Computed values

Q: What does harmonic transition-state theory on r2SCAN+rVV10//rev-vdW-DF2 give for the reaction Al(CH3)2Cl* → Al(CH3)2* + Cl* on Al-terminated γ-TiAl(110) precovered with 17.5 Al per nm² (1.37 nm² cell) (remark: the same calculation in rev-vdW-DF2 missed its lab check on clean surfaces' barriers; the slab's lower magnetic state isn't used; may be too fast, as any rise to the separated fragments isn't counted)?
A: The base-10 logarithm of the reactive sticking coefficient at 300 °C is 0.0.

Task: estimate the RPBE on r2SCAN geometries result for Pd migration by the vacancy mechanism in TiAlN2 [I41/amd] (an ordered alloy, on N's site, paired with a vacancy of N) (remark: the same calculation in r2SCAN missed its lab check; diffusion in real samples may be far faster).
Answer: Q with thermal equilibrium vacancies (relative to N2) 5.46 eV

Q: What does HSE06 on r2SCAN geometries give for an O atom (bonded to 3 Ga; 3.68 Å from the defect) at an O vacancy (charge +2; the missing O was bonded to 3 Ga; nearest metals Ga at 1.9 Å, Ga at 2.2 Å, Ga at 2.6 Å, In at 2.8 Å and Ga at 3.1 Å) in amorphous In-Ga mixed oxide with a molar In-to-Ga ratio of 1:2 (remark: such values missed their lab check; a learned potential made the glass; includes a lasting rearrangement of the glass)?
A: The C_Q(¹⁷O) is 4.04 MHz.

Task: estimate the r2SCAN+rVV10 result for a Hf atom (in a molecule with no bond to the surface; bonded to 2 Cl and 10 C) of intact adsorbed HfCp2Cl2 on β-Si3N4(0001) termination carrying 6.0 NH2 + 6.0 NH per nm² (coverage 0.67 per nm²).
Answer: smallest bond length d(Hf–Cl) 2.39 Å, largest bond length d(Hf–Cl) 2.43 Å, smallest bond length d(Hf–C) 2.48 Å, largest bond length d(Hf–C) 2.52 Å and perpendicular height above the outermost heavy atom of the adsorbate-free substrate 3.9 Å

Q: What does HSE06 on r2SCAN geometries give for an H atom (of a hydroxyl; nearest O at 0.970 and 2.10 Å; its O has Ga at 1.98 Å (which has 5 O), Ga at 2.01 Å (5 O)) at interstitial H (charge -1; as a hydroxyl; nearest metals Ga at 2.4 Å, Ga at 2.5 Å, Ga at 2.8 Å, Ga at 3.0 Å and Ga at 3.0 Å) in amorphous form of Ga2O3 (remark: such values missed their lab check, which had only other elements; a learned potential made the glass; metals trap two of the electrons; includes a lasting rearrangement of the glass)?
A: The ²H C_Q is 0.281 MHz and the ηQ is 0.07.

Q: What does harmonic transition-state theory on optB88-vdW//rev-vdW-DF2 give for the reaction Hf(MeCp)N* + H* → HfN* + MeCpH* on Hf/N-terminated HfN(100) (MeCpH: 1-methylcyclopentadiene) (remark: the same calculation in rev-vdW-DF2 missed its lab check on barriers; close to its periodic image, so may depend on the cell's size; the path's real top is probably higher; only an estimate, as no saddle converged)?
A: The log10 of the forward reaction rate per site in s⁻¹ at unit coverages and 200 °C is -7.6, the log10 of the forward reaction rate per site in s⁻¹ at unit coverages and 300 °C is -4.1, the log10 of the forward reaction rate per site in s⁻¹ at unit coverages and 400 °C is -1.6 and the log10(k_rev/s⁻¹) at 300 °C, per site at unit coverages is 7.9.

Task: estimate the HSE06 on r2SCAN geometries result for an O atom (bonded to 1 Ga and 3 Zn at 1.86 to 2.16 Å) in amorphous Ga-Zn oxide (Ga:Zn = 1:5) (defect-free, quenched sample 3) (remark: such values missed their lab check; a learned potential made the glass).
Answer: C_Q(¹⁷O) -3.51 MHz

Q: What does r2SCAN-D4/SMD//B3LYP-D4 give for the aqueous cleavage of the Ga-As bond of Ga(OH)2(H2O)-AsH2 (a cluster model of GaAs) by water (1 further explicit water, in pure water, hydrolysis) (remark: this method missed its lab check; includes the metal's uptake of water; the metal may hold too few waters)?
A: The free-energy barrier height of TS2 vs. free reactants (Ga–O made, Ga–As broken), 25 °C is 40.1 kJ mol⁻¹.

Q: What does r2SCAN give for vacancy-mediated potassium diffusion in MoP [P-6m2] (on Mo's site, paired with a vacancy of Mo) (remark: not checked against measurements; a structure wasn't relaxed in its final electronic state; an upper bound; activation energies built on it missed their lab check)?
A: The barrier to migration parallel to the (001) plane is 3.97 eV, the upper bound on the migration barrier for three-dimensional diffusion is 5.39 eV and the energy of the highest solute–vacancy exchange transition state above the lowest-energy solute–vacancy pair is 0.56 eV.

Q: What does r2SCAN give for Ge_i in Si-rich a-SiN:H with 13 at.% H (charge +2, mean over cells' lowest sites) (remark: the glass is a bond-switching model)?
A: The total spin moment of the cell is 0.0 Bohr magnetons.

Q: What does LC-ωPBE give for a Si dangling bond (backed by three Si, a centre of the Pb family) near the interface of SiO2/Si(110) (0.7 Å into the Si from interface 2, total charge 0, reaction: Si• + H2 → Si-H + H) (remark: one path at one site in one model; the bonds that change differ from those named; the same calculation in HSE06 missed its lab check)?
A: The total-energy change from separated reactants to separated products is 1.04 eV.

Q: What does r2SCAN ΔSCF on HSE06 geometries give for a Ga atom (bonded to 4 N at 1.86 to 2.00 Å; 1.9 Å from the defect's centre; 1.6 Å into the Al0.25Ga0.75N from the interface at the N face (000-1) of Al0.25Ga0.75N) at an N dangling bond (backed by three Ga) (charge -1; 1.0 Å into the Al0.25Ga0.75N from the interface at the N face (000-1) of Al0.25Ga0.75N) in a stack of Al2O3/Al0.25Ga0.75N(0001) (remark: atoms' shifts narrowly missed their lab check; one small model of the interface; the glass has partly ordered)?
A: The ΔEB(Ga 2p) relative to the same atom in the defect-free system is -0.93 eV.

Q: What does r2SCAN+rVV10 on r2SCAN geometries give for In interstitial in a-Zn2SiO4 (Fermi level at mid-gap) (remark: not checked against measurements; a learned potential made the glass)?
A: The equilibrium charge state is 3 e.

Task: estimate the transition-state theory on r2SCAN+rVV10 result for the reaction Si-O + HCl → Si-Cl + H-O of one molecule with one Si-O bond in a-SiOₓ (x = 1.75, Si40O70 model) (at one 1.62 Å bond picked as typical, with the attacked Si bonded to 3 O and 1 Si, and the leaving O to 2 Si at an angle of 156° to the bond) (remark: not checked against measurements; the glass is a bond-switching model; may be several orders of magnitude too high; rough, as the saddle's unstable mode wasn't resolved; no tunnelling or back reaction).
Answer: log₁₀ of the elementary-step rate constant in s⁻¹ once the molecule has reached the bond, at 25 °C -8.1 and lg r at 25 °C (reaction frequency r per bond in s⁻¹, gas uptake equilibrated at 1 bar) -31.5

Task: estimate the PBEsol on r2SCAN geometries result for vacancy-mediated rhenium diffusion in NbAl3 [I4/mmm] (starting from Re on Al's site and a vacancy of Al, whose lowest pair has Re moved to Nb's site) (remark: not checked against measurements; the host rearranges differently round the pair and the lone vacancy).
Answer: Eb(solute–vacancy), with Eb > 0 for attraction 0.75 eV

Q: What does r2SCAN give for silver interstitial migration in rhombohedral LaAlO3 (path: the lowest for long-range travel, charge +2) (remark: rough, as the host's stress is far from linear; the supercell may bias an open shell's anisotropy; depends on the cell's size; not checked against measurements)?
A: The activation energy for migration under hydrostatic strain, volume change -1.5% is 2.038 eV, the activation energy for migration under hydrostatic strain, volume change +1.5% is 1.855 eV and the migration barrier Em (ε_biaxial = +2%, (001) plane) is 1.752 eV.

Task: estimate the RPBE//rev-vdW-DF2 result for AlH(CH3)2* dissociation to Al(CH3)2* and H* on the Al/Sc-terminated Al3Sc(111) surface with 10.3 preadsorbed Sc atoms per nm² (1.16 nm² cell) (remark: the program warned about an electronic state; it may split as it lands).
Answer: activation energy from the adsorbed reactant 0.35 eV

Q: What does rev-vdW-DF2 give for an ordered monolayer of the amine C8H19N (R-NH2 → RNH2*, R = octyl) on bare (10-10) surface of AlN (2.59 molecules per nm², 2 per cell) (remark: this kind of calculation missed its lab check; protons moved, so the layer isn't quite the equation's product)?
A: The monolayer thickness (top atom of the uncoated surface to top atom of the molecules, excluding H) is 6.6 Å.

Task: estimate the LAK with a full core hole on r2SCAN geometries result for an O atom (of a hydroxyl; neighbours In at 2.18 Å (which has 6 O), In at 2.19 Å (6 O); H at 0.970 Å; 0.97 Å from the defect) at interstitial H (charge +1; as a hydroxyl; nearest metals In at 2.7 Å, In at 2.8 Å, Zn at 2.9 Å, Zn at 2.9 Å and Ga at 3.1 Å) in amorphous multicomponent oxide with In, Ga and Zn cations in a mole ratio of 1:1:2 (1 eV broadening, energy scale calibrated to ZnO's measured peak) (remark: such values missed their lab check; a learned potential made the glass).
Answer: O K-edge absorption onset at a cross section of 0.25 Mb 532.87 eV, E_centroid (O K-edge XAS, 528–548 eV) 539.07 eV, E_peak (O K-edge XAS, peak 1 of 3) 534.6 eV, O K-edge absorption peak energy (2nd of 3 peaks) 537.5 eV and energy of the 3rd of 3 peaks in the O K-edge XAS spectrum 545.5 eV

Q: What does PBEsol on r2SCAN geometries give for osmium substituting for molybdenum in MoC [P-6m2] (remark: not checked against measurements)?
A: The dissolution energy of Os with elemental bulk Os and Mo as reference states is 0.79 eV.

Task: estimate the DD-PBE0 on HSE06 geometries result for the complex formed by vanadium substituting for silicon and magnesium substituting for silicon in 4H-SiC [P6_3mc] (4H polytype, charge +1, spin 1, on the hexagonal site of Si and the quasi-cubic site of Si, about Cs symmetry, nucleus: Si with 4 C at 1.84 to 1.88 Å, 1.84 Å from the atom with the most spin, mean of 2 alike).
Answer: local spin population from Voronoi analysis 0.001 electrons

Task: estimate the HSE06 ΔSCF on r2SCAN+rVV10 geometries result for a surface O atom (bonded to 3 Zn, and to Ti of the adsorbate; 1.1 Å below the adsorbate-free surface's top heavy atom; one of 3 alike) beside the adsorbed product of the step TiCl3* → TiCl2* + Cl* (earlier: TiCl4 dissociates at its bond to Cl) on clean wurtzite ZnO(10-10) (coverage 0.75 per nm²) (remark: its lab check passed, but had no case like this; the product may have lower forms).
Answer: BE(O 1s) relative to E_vac of the surface prior to adsorption (single-line experimental calibration) 535.64 eV and EB(O 1s) − EB(substrate O 1s) 0.27 eV

Task: estimate the r2SCAN on r2SCAN+rVV10 geometries result for a surface Si atom (bonded to 3 Si, and to Si of the adsorbate; 1.0 Å below the adsorbate-free surface's top heavy atom) beside reacted SiMe3Cl (split into C3H9Si (on Si) and Cl (on Si)) on Si(111)-2×2 with adatoms plus rest atoms, clean (coverage 0.65 per nm²) (remark: the real surface's full reconstruction is left out; other products may be lower).
Answer: Bader atomic charge q(Si) in the electronic ground state 0.04 e and Bader charge on Si in the core-hole state, including the charge of the hole -1.55 e

Task: estimate the r2SCAN result for an ordered alloy formed by replacing 1 out of every 16 Ru atoms with P in Ru [P6_3/mmc] (neutral Ru15P cell of symmetry Pm, in tension along [0001], other stresses relaxed) (remark: run without spin, though a magnetic state lies lower at the highest stress; the cell distorts with no load, and only one orientation of that was followed).
Answer: true tensile stress at 1% strain 4.25 GPa, true tensile stress at 2.5% strain 10.3 GPa, true tensile stress at 5% strain 19.4 GPa, true tensile stress at 7.5% strain 26.9 GPa, true tensile stress at 8.8% strain 29.4 GPa and true tensile stress at 10% strain 30.9 GPa

Task: estimate the r2SCAN+rVV10 result for the etch step *RhF3 + *F → RhF4(g) (the Rh is an adatom, and takes F from the terrace) on Rh(111) with its terrace covered by 1.0 F per nm² (0.99 nm² cell) (remark: not checked against measurements; r2SCAN+rVV10's magnetism here may be an artefact; the open-shell product is less sure).
Answer: E_des(product) 4.30 eV and E_des of the product from its lowest-energy adsorbed state found 4.53 eV

Task: estimate the binary-encounter-Bethe (BEB) theory on Hartree-Fock orbitals with an ωB97M-V threshold result for gaseous SbOCl3 (name: trichlorooxoantimony) (remark: this method missed its lab check).
Answer: maximum total ionisation cross section by electron impact 13.4 Å²

Task: estimate the r2SCAN result for a Ga atom (bonded to 4 O; 2.86 Å from the defect) at interstitial H (charge -1; as H on metal; nearest metals Zn at 1.6 Å, Zn at 1.8 Å, Ga at 2.9 Å, Zn at 3.2 Å and Zn at 3.3 Å) in amorphous Ga-Zn mixed oxide with a molar Ga-to-Zn ratio of 1:1 (remark: not checked against measurements; a learned potential made the glass; usually not the lowest form at this charge; without the cell's charged background, about 0.2 eV higher per unit of positive charge; with the core hole its sign may differ).
Answer: initial-state ΔBE(Ga 1s) vs. the Ga mean in the defect-free film 0.40 eV and defect-induced initial-state shift in the Ga 1s binding energy of the same atom 0.34 eV

Task: estimate the r2SCAN result for nickel substituting for hafnium in hafnon (HfSiO4) (in its lowest form at each charge) (remark: the supercell may bias an open shell's anisotropy; not checked against measurements).
Answer: lowest of the three principal elastic dipole components, charge -1, Fermi level pinned to the VBM (positive = lattice dilation) -6.4 eV, intermediate principal double-force moment of the defect (elastic dipole, positive = expansive), charge -1, Fermi level at the top of the valence band -4.3 eV and maximum principal elastic dipole, charge -1, EF − E_VBM = 0 (positive for expansion) 0.8 eV

Task: estimate the r2SCAN result for the complex formed by yttrium substituting for aluminum and carbon substituting for aluminum in corundum (Al2O3) (in its lowest form at each charge) (remark: not checked against measurements).
Answer: lowest of the three principal elastic dipole components, charge +1, Fermi level pinned to the VBM (positive = lattice dilation) 15.8 eV, intermediate principal double-force moment of the defect (elastic dipole, positive = expansive), charge +1, Fermi level at the top of the valence band 22.7 eV and maximum principal elastic dipole, charge +1, EF − E_VBM = 0 (positive for expansion) 34.4 eV

Q: What does rev-vdW-DF2 give for the reaction CH3CH2CH3* → CH3CH2CH2* + H* on Al-terminated D023-ZrAl3(110) (remark: this method missed its lab check)?
A: The activation energy from the adsorbed reactant is 1.36 eV and the ETS relative to the gas-phase reactant is 1.07 eV.

Q: What does binary-encounter-Bethe (BEB) theory on G0W0 levels//ωB97X-D3(BJ) give for gaseous Se(NMe2)2 (name: bis(dimethylamido)selenium) (remark: not checked against measurements)?
A: The total electron-impact ionization cross section Q_ion(10 eV) is 0.736 Å², the total electron-impact ionization cross section Q_ion(12 eV) is 1.85 Å², the total electron-impact ionization cross section Q_ion(15 eV) is 3.99 Å², the total electron-impact ionization cross section Q_ion(20 eV) is 8.75 Å², the total electron-impact ionization cross section Q_ion(30 eV) is 15.5 Å² and the total electron-impact ionization cross section Q_ion(50 eV) is 20.8 Å².

Task: estimate the PBEsol ΔSCF on r2SCAN+rVV10 geometries result for a surface Hf atom (bonded to 6 O, and to O of the adsorbate; 1.3 Å below the adsorbate-free surface's top heavy atom) beside intact adsorbed CF3COOH on pristine (-111) facet of m-HfO2 (coverage 0.76 per nm²) (remark: its lab check passed, but had no case like this; its calibration, in a metal, may not carry over; at best metastable, as a reacted form is lower; a bond of the surface opens; less sure for a transition metal in a compound).
Answer: BE(Hf 4f7/2) relative to E_vac of the surface prior to adsorption (single-line experimental calibration) 21.37 eV